{"formula": "Mg2 Rh1 Sc1", "sg": "Cmcm", "xc": "r2SCAN", "reflectance (450 nm) [%]": 49, "reflectance (550 nm) [%]": 48, "reflectance (633 nm) [%]": 53, "reflectance (650 nm) [%]": 55}
{"formula": "H6 Na1 Ni1 Y1", "sg": "F-43m", "xc": "r2SCAN", "reflectance (450 nm) [%]": 30, "reflectance (550 nm) [%]": 20, "reflectance (633 nm) [%]": 23, "reflectance (650 nm) [%]": 27}
{"formula": "Ba1 S8 Zr4", "sg": "R-3m", "xc": "r2SCAN+rVV10", "reflectance (450 nm) [%]": 35, "reflectance (550 nm) [%]": 25, "reflectance (633 nm) [%]": 17, "reflectance (650 nm) [%]": 16}
{"formula": "Si3 Y1", "sg": "Cmcm", "xc": "r2SCAN", "reflectance (450 nm) [%]": 52, "reflectance (550 nm) [%]": 59, "reflectance (633 nm) [%]": 62, "reflectance (650 nm) [%]": 61}
{"formula": "V11Rh", "sg": "Immm", "xc": "r2SCAN", "reflectance (450 nm) [%]": 54, "reflectance (550 nm) [%]": 57, "reflectance (633 nm) [%]": 60, "reflectance (650 nm) [%]": 60}
{"formula": "Mg5Cu4", "sg": "C2/m", "xc": "r2SCAN", "reflectance (450 nm) [%]": 76, "reflectance (550 nm) [%]": 73, "reflectance (633 nm) [%]": 69, "reflectance (650 nm) [%]": 68}
{"formula": "Ba2AgBi2", "sg": "C2/m", "xc": "r2SCAN+rVV10", "reflectance (450 nm) [%]": 41, "reflectance (550 nm) [%]": 45, "reflectance (633 nm) [%]": 46, "reflectance (650 nm) [%]": 45}
{"formula": "Au1 La1 Mg1 Pt1", "sg": "R3m", "xc": "r2SCAN", "reflectance (450 nm) [%]": 36, "reflectance (550 nm) [%]": 55, "reflectance (633 nm) [%]": 55, "reflectance (650 nm) [%]": 54}
{"formula": "Al4 Ni5 Zn1", "sg": "P4/mmm", "xc": "r2SCAN", "reflectance (450 nm) [%]": 43, "reflectance (550 nm) [%]": 38, "reflectance (633 nm) [%]": 45, "reflectance (650 nm) [%]": 48}
{"formula": "Ga2 In2 Sn1", "sg": "P4/mbm", "xc": "r2SCAN", "reflectance (450 nm) [%]": 88, "reflectance (550 nm) [%]": 87, "reflectance (633 nm) [%]": 86, "reflectance (650 nm) [%]": 86}
{"formula": "Mo1 W2", "sg": "I4/mmm", "xc": "r2SCAN", "reflectance (450 nm) [%]": 53, "reflectance (550 nm) [%]": 56, "reflectance (633 nm) [%]": 57, "reflectance (650 nm) [%]": 56}
{"formula": "La2 Mn2 O7 Ra1", "sg": "I4/mmm", "xc": "r2SCAN+U", "reflectance (450 nm) [%]": 10, "reflectance (550 nm) [%]": 9, "reflectance (633 nm) [%]": 12, "reflectance (650 nm) [%]": 16}
{"formula": "Cu1 Pd4 Sb3 Y2", "sg": "P-4m2", "xc": "r2SCAN", "reflectance (450 nm) [%]": 42, "reflectance (550 nm) [%]": 44, "reflectance (633 nm) [%]": 45, "reflectance (650 nm) [%]": 47}
{"formula": "Cu1 Hf1 S4 Sn1", "sg": "Imma", "xc": "r2SCAN", "reflectance (450 nm) [%]": 28, "reflectance (550 nm) [%]": 28, "reflectance (633 nm) [%]": 35, "reflectance (650 nm) [%]": 35}
{"formula": "As1 Pd4 Sb2 Tl1", "sg": "Imm2", "xc": "r2SCAN", "reflectance (450 nm) [%]": 52, "reflectance (550 nm) [%]": 62, "reflectance (633 nm) [%]": 66, "reflectance (650 nm) [%]": 66}
{"formula": "Ba1 Sn3 Zn3", "sg": "R-3m", "xc": "r2SCAN", "reflectance (450 nm) [%]": 61, "reflectance (550 nm) [%]": 55, "reflectance (633 nm) [%]": 55, "reflectance (650 nm) [%]": 55}
{"formula": "NiAuO2", "sg": "R-3m", "xc": "r2SCAN+U", "reflectance (450 nm) [%]": 22, "reflectance (550 nm) [%]": 16, "reflectance (633 nm) [%]": 11, "reflectance (650 nm) [%]": 13}
{"formula": "Al7 Ca3 Ir4", "sg": "C2/m", "xc": "r2SCAN", "reflectance (450 nm) [%]": 55, "reflectance (550 nm) [%]": 55, "reflectance (633 nm) [%]": 60, "reflectance (650 nm) [%]": 61}
{"formula": "Pd7Cu4Sn", "sg": "P-3m1", "xc": "r2SCAN", "reflectance (450 nm) [%]": 54, "reflectance (550 nm) [%]": 60, "reflectance (633 nm) [%]": 64, "reflectance (650 nm) [%]": 65}
{"formula": "Au1 In1 Sc2", "sg": "Fm-3m", "xc": "r2SCAN", "reflectance (450 nm) [%]": 41, "reflectance (550 nm) [%]": 43, "reflectance (633 nm) [%]": 41, "reflectance (650 nm) [%]": 41}
{"formula": "Au9 Ca3 Zn2", "sg": "Immm", "xc": "r2SCAN", "reflectance (450 nm) [%]": 58, "reflectance (550 nm) [%]": 67, "reflectance (633 nm) [%]": 68, "reflectance (650 nm) [%]": 69}
{"formula": "B2 Ca1 Co1 Ir1", "sg": "I-4m2", "xc": "r2SCAN", "reflectance (450 nm) [%]": 29, "reflectance (550 nm) [%]": 39, "reflectance (633 nm) [%]": 42, "reflectance (650 nm) [%]": 42}
{"formula": "Ag4 La1 Y5", "sg": "P4/mmm", "xc": "r2SCAN", "reflectance (450 nm) [%]": 47, "reflectance (550 nm) [%]": 55, "reflectance (633 nm) [%]": 58, "reflectance (650 nm) [%]": 59}
{"formula": "Ba2Ru4Ge3As", "sg": "Amm2", "xc": "r2SCAN", "reflectance (450 nm) [%]": 40, "reflectance (550 nm) [%]": 41, "reflectance (633 nm) [%]": 38, "reflectance (650 nm) [%]": 38}
{"formula": "Ga4 Hf2 Y1", "sg": "I4/mmm", "xc": "r2SCAN", "reflectance (450 nm) [%]": 50, "reflectance (550 nm) [%]": 47, "reflectance (633 nm) [%]": 44, "reflectance (650 nm) [%]": 46}
{"formula": "Ba2 Ga4 In1 Sn3", "sg": "P-4m2", "xc": "r2SCAN", "reflectance (450 nm) [%]": 62, "reflectance (550 nm) [%]": 62, "reflectance (633 nm) [%]": 57, "reflectance (650 nm) [%]": 56}
{"formula": "Au1 Cr4 S8", "sg": "F-43m", "xc": "r2SCAN", "reflectance (450 nm) [%]": 35, "reflectance (550 nm) [%]": 29, "reflectance (633 nm) [%]": 24, "reflectance (650 nm) [%]": 22}
{"formula": "MgNi2RhC", "sg": "P4/mmm", "xc": "r2SCAN", "reflectance (450 nm) [%]": 47, "reflectance (550 nm) [%]": 50, "reflectance (633 nm) [%]": 52, "reflectance (650 nm) [%]": 52}
{"formula": "Ca2PdCu3Sn4", "sg": "P-4m2", "xc": "r2SCAN", "reflectance (450 nm) [%]": 44, "reflectance (550 nm) [%]": 56, "reflectance (633 nm) [%]": 69, "reflectance (650 nm) [%]": 70}
{"formula": "Al1 Cu1 Sc2", "sg": "Fm-3m", "xc": "r2SCAN", "reflectance (450 nm) [%]": 42, "reflectance (550 nm) [%]": 47, "reflectance (633 nm) [%]": 49, "reflectance (650 nm) [%]": 49}
{"formula": "Al1 In2 Sn3 Y2", "sg": "Pmmm", "xc": "r2SCAN", "reflectance (450 nm) [%]": 68, "reflectance (550 nm) [%]": 71, "reflectance (633 nm) [%]": 71, "reflectance (650 nm) [%]": 71}
{"formula": "Al1 Mg1 Sc1 Y1", "sg": "F-43m", "xc": "r2SCAN", "reflectance (450 nm) [%]": 54, "reflectance (550 nm) [%]": 55, "reflectance (633 nm) [%]": 59, "reflectance (650 nm) [%]": 59}